DFT results

Formula	Symmetry	System	Theory	Remark	Result
DyIrSi3	I4mm	-	PBEsol+SOC	-	magnetization M 0.90 μ_B/atom
V3Cu2	I4/mmm	-	AM05	-	mean atomic volume 12.3 Å3/atom
Ta2NbRu	P4/mmm	-	LDA	-	N(E) within ~0.4 eV of EF 0.577 states/eV per atom
ZrVSn	P4/nmm	-	PBEsol	-	unit cell dimension a 3.856 Å; c-axis length 7.672 Å; crystal density 7.596 g/cm^3; nearest-neighbor distance averaged over all atoms 2.766 Å; mean nearest-neighbour (NN) distance of tin for a coordination number of 9 2.810 Å
Ag8B3C	Pm-3m	-	PBEsol	-	E_f 0.92 eV atom⁻¹
CrAu2Pd	P4/mmm	-	vdW-DF-cx	-	mean atomic volume 15.7 Å3/atom
ZrPdNiAl	F-43m	-	r2SCAN+rVV10	-	calculated energy gap 0.00 eV
magnesium selenide	P42/mnm	(100) biaxial strain, ε∥ = +1.6%, ε⊥ = 0	PBEsol	-	strain-induced change in total energy 4.129 meV per atom; ⟨σ∥⟩ (tension positive) 1.528 GPa
AlSnCu	Ima2	-	PBEsol	-	bulk modulus 91 GPa
ZrTi2Pd3Si3	P3m1	-	HSE06	-	wavenumber of the lowest-lying optical phonon at the Brillouin zone centre (negative if imaginary) 85.51 1/cm
CaLaRhCu	Amm2	-	r²SCAN	without LO-TO splitting	maximum zone-center phonon frequency (no LO-TO splitting) 183 1/cm
GdOs2Si2	I4/mmm	-	HSE06	-	magnetization M 0.00 μ_B/atom